Calculated properties

FePtSi in P6_3/mmc, hexagonal | HSE06 | calculated band gap 0.00 eV
PtSSe in P3m1, trigonal, at 6 GPa | r²SCAN+D3(BJ) | calculated band gap 0.00 eV
Br2C4F6Te in C2/c, monoclinic, at 3 GPa | rev-vdW-DF2 | calculated band gap 2.34 eV
BrCa2CoO3 in P4/nmm, tetragonal | r²SCAN | calculated band gap 0.78 eV
Ag2S3Si in P2_1/c, monoclinic | ωB97X | calculated band gap 7.34 eV
VRu3 in P63/mmc, +1.8% shear strain between [0001] and [11-20] | HSE06 | calculated band gap 0.00 eV
C14H14Cl2N2OZn in P-1 | HSE06+D3(BJ) (remark: doubtful: the cell isn't fully relaxed) | calculated band gap 2.77 eV
Sc2OsNi in P4/mmm | OFR2 | calculated band gap 0.00 eV
Br5Cs2HfI in I4mm, tetragonal, +1% biaxial strain in the (110) plane | PBEsol | calculated band gap 2.62 eV
Al3AsInSb3 in R3m, rhombohedral | OFR2 | calculated band gap 0.59 eV
RbInI4O12 in C2, +1% biaxial strain in the (001) plane, other dimensions held | r²SCAN | calculated band gap 3.58 eV
CoRu5Ta2 in P4/mmm, tetragonal, -1.5% biaxial strain in the (100) plane | r²SCAN | calculated band gap 0.00 eV